First-principles data

Compound, Case, Functional, Remark, Result
Cl-terminated Si(001)-(2×1) stepped surface whose SB step edges are rebonded, "reaction SiH4(g) + Cl* → SiH3* + HCl(g) (exchange with a surface group; the two bonds swap partners) at a surface Si atom that is rebonded to a step, 4.73 nm² cell", HSE06-D3(BJ)//r2SCAN+rVV10, not checked against measurements, "Ea from the adsorbed state 1.82 eV; saddle-point energy relative to the separated reactants 1.50 eV; activation energy of the reverse reaction starting from the adsorbed products 1.12 eV; maximum uphill energy along the full pathway through desorption, from any state to any later one 1.82 eV"
α-cristobalite SiO2(101) with 4.9 single silanols per nm², "etch step (*CH2)(*O)2SiF + H2O(g) → (*O)2SiF(OH) + *CH3 (H2O breaking the Si-C back bond; CH2 in place of one of the site's O neighbours), 1.63 nm² cell", rev-vdW-DF2//r2SCAN+rVV10, r2SCAN+rVV10 missed its lab check on barriers, Ea from the adsorbed state 2.45 eV; transition-state energy vs. reactants at infinite separation 1.90 eV; backward reaction barrier 1.78 eV